nickel nitrate (Ni(NO₃)₂) [R-3, rhombohedral], (0001) face
functional: r2SCAN+U+rVV10
surface energy: 0.56 J/m2